{"compound": "gaseous SnCl4(PH3)", "system": "name: tetrachloro(phosphine)tin", "method": "PBE0-D3(BJ)//ωB97X-D3(BJ)", "remark": "not checked against measurements", "vertical ionisation energy (VIE) [eV]": 10.25, "EA (vertical) [eV]": 1.31, "adiabatic electron affinity (AEA) [eV]": 2.44, "E(neutral) − E(anion) at the anion's equilibrium geometry [eV]": 3.45}
{"compound": "O-covered Ir(111) (0.25 ML, fcc sites, 2×2)", "system": "C atom (bonded to 2 H and 2 C; one of 2 alike) of intact adsorbed (1,3-cyclohexadiene)(methylcyclopentadienyl)iridium, adsorbed at a surface density of 0.98 × 10¹⁴ per cm²", "method": "RPBE ΔSCF on r2SCAN+rVV10 geometries", "remark": "not checked against measurements; the hole is probably overscreened in this small cell", "core-level C 1s binding-energy shift (relative to C bonded to 2 H and 2 C in gaseous Ir(MeCp)(chd), after adding the adsorbate-free surface's work function) [eV]": 0.20}